Computed values

Task: estimate the rev-vdW-DF2 result for dissociation of adsorbed Si2H6 into 2 adsorbed SiH3 on Ru(0001) at an O precoverage of 11.8 nm⁻² (surface cell area 1.02 nm²) (remark: not checked against measurements; it may split as it lands).
Answer: ΔE_rxn (species adsorbed separately) -1.23 eV

Q: What does RPBE//rev-vdW-DF2 give for the reaction Mo(cyclo[C(CHCH3)CHCHCHCHCH])* → Mo* + cyclo[C(CHCH3)CHCHCHCHCH]* on Mo(321) (remark: this method puts whole depositions too far uphill)?
A: The ΔE_rxn (species adsorbed separately) is 0.05 eV.